1. clean surface of Al2O3 in the amorphous phase, surface Al atom (bonded to 3 O, and to Cl of the adsorbate; 0.2 Å below the adsorbate-free surface's top heavy atom) beside intact adsorbed AlMe2Cl, surface coverage 0.90 nm⁻²: PBEsol ΔSCF on r2SCAN+rVV10 geometries (remark: its lab check passed, but had no case like this; one small patch, and a learned potential made the glass; its calibration, in a metal, may not carry over; at best metastable, as a reacted form is lower) core-level Al 2p3/2 binding energy (from the vacuum level of the adsorbate-free surface, calibrated to one measured line) 79.82 eV